SiOCH, modeled as methylated amorphous SiO<sub>2</sub> with 2.8 Si-CH<sub>3</sub> and 1.4 OH per nm², reaction Hthd → thd* + H* (by O-H scission, opening one of the surface's Si-O bonds; Hthd = 2,2,6,6-tetramethyl-3,5-heptanedione (enol)), 10 Pa gas pressure, 1.45 nm² cell | transition-state theory on ωB97M-V//r²SCAN+rVV10 (remark: r2SCAN+rVV10 missed its lab check on sticking probabilities; one patch of a glass that a learned potential made; the slab may have a lower form; with estimated vibrations) | log k (base 10, k in s⁻¹) for the surface reaction from the adsorbed state at 250 °C -2.5